Simulation summary

Ag3Au2In (P1) by BLYP (remark: doubtful: it includes the strain energy of another functional's geometry) → energy of mixing from Ag5In and Au5In in the R32 structure -42.74 meV/atom